Computed values

porous OSG (SiCOH) network of composition Si27C18O45H54 with three Si atoms for every two methyl groups, reaction Si-O + CH3OH → Si-OCH3 + H-O of one molecule with one Si-O bond, transition state of the attack on Si with 3 O and 1 C neighbours, at one 1.64 Å bond chosen for a low-lying TS, the departing O joined to 2 Si at 128° to the bond by r2SCAN+rVV10 (remark: the glass is a bond-switching model) -> imaginary wavenumber with the rest of the glass held still 399 cm-1, distance from the attacked Si to the leaving O 2.05 Å, distance from the attacked Si to the molecule's O 1.79 Å, distance from the molecule's O to the transferred H 1.07 Å, distance from the leaving O to the transferred H 1.39 Å
TeO2 (amorphous), reaction Te-O + H2O → Te-OH + H-O of one molecule with one Te-O bond, in the transition-state structure for one 2.11 Å bond of the attacked TeO4 unit, selected for a low-energy TS, the leaving O bridging 2 Te at an angle of 125° by r2SCAN+rVV10 (remark: a learned potential made the glass; other bonds change too) -> imaginary wavenumber with the rest of the glass held still 362 cm-1, distance from the attacked Te to the leaving O 3.27 Å, distance from the attacked Te to the molecule's O 2.31 Å, distance from the molecule's O to the transferred H 1.31 Å, distance from the leaving O to the transferred H 1.13 Å
amorphous Si-O-C network in which 9% of the atoms are C and none are H (model stoichiometry Si42C10O64), reaction Si-O + H2S → Si-SH + H-O of one molecule with one Si-O bond, transition state of the attack on Si with 3 O and 1 C neighbours, at one 1.68 Å bond chosen for a low-lying TS, the departing O joined to 2 Si at 125° to the bond by r2SCAN+rVV10 (remark: the glass is a bond-switching model) -> imaginary wavenumber with the rest of the glass held still 749 cm-1, distance from the attacked Si to the leaving O 1.97 Å, distance from the attacked Si to the molecule's S 2.46 Å, distance from the molecule's S to the transferred H 1.53 Å, distance from the leaving O to the transferred H 1.31 Å